free-standing (010)-oriented film of polar orthorhombic HfO2 (Pmn21, 5 cation layers thick), indices based on a 3.4 × 5.1 × 3.8 Å unit cell, bare surfaces by r2SCAN+rVV10 (remark: not checked against measurements) => mean bond length of O bound to 2 cations (at the face with the higher vacuum level) 1.98 Å, mean Bader charge of O bound to 2 cations (at the face with the higher vacuum level) -1.24 e, mean bond length of O bound to 4 cations (at the face with the higher vacuum level) 2.21 Å, mean Bader charge of O bound to 4 cations (at the face with the higher vacuum level) -1.35 e
substrate-free Hf0.5Zr0.5O2 film 5 cation layers thick, cut parallel to the (111) plane of the monoclinic P21/c crystal, alternating planes of hafnium and zirconium, subjected to a biaxial strain of +3%, pristine surfaces by r2SCAN+rVV10 (remark: not checked against measurements) => mean bond length of O bound to 2 cations (at the surface) 2.04 Å, mean Bader charge of O bound to 2 cations (at the surface) -1.29 e, mean bond length of O bound to 3 cations (at the surface) 2.14 Å, mean Bader charge of O bound to 3 cations (at the surface) -1.32 e, mean bond length of O bound to 4 cations (at the surface) 2.24 Å, mean Bader charge of O bound to 4 cations (at the surface) -1.35 e
free-standing rutile (P42/mnm) GeO2(100) slab with 4 cation layers, without adsorbed species by r2SCAN+rVV10 (remark: not checked against measurements) => mean bond length of O bound to 2 cations (at the surface) 1.81 Å, mean Bader charge of O bound to 2 cations (at the surface) -1.17 e, mean bond length of O bound to 3 cations (at the surface) 1.93 Å, mean Bader charge of O bound to 3 cations (at the surface) -1.27 e
isolated slab with 6 metal-atom layers built from bulk non-polar Pbcn ZrO2 in the (100) orientation, indices for (a, b, c) = (5.0, 5.6, 5.2) Å, 1 H2O(ads) per 29 Å² on each side by r2SCAN+rVV10 (remark: not checked against measurements; the Pbcn crystal isn't quite a minimum) => mean bond length of O bound to 2 cations (at the surface) 1.97 Å, mean Bader charge of O bound to 2 cations (at the surface) -1.21 e, mean bond length of O bound to 3 cations (at the surface) 2.12 Å, mean Bader charge of O bound to 3 cations (at the surface) -1.33 e, mean bond length of O bound to 4 cations (at the surface) 2.29 Å, mean Bader charge of O bound to 4 cations (at the surface) -1.39 e
unsupported 2-cation-layer slab model of the brookite TiO2 (210) surface, indices based on a 9.2 × 5.4 × 5.1 Å unit cell, bare surfaces by r2SCAN+rVV10 (remark: not checked against measurements) => mean bond length of O bound to 2 cations (at the surface) 1.82 Å, mean Bader charge of O bound to 2 cations (at the surface) -1.02 e, mean bond length of O bound to 3 cations (at the surface) 1.95 Å, mean Bader charge of O bound to 3 cations (at the surface) -1.21 e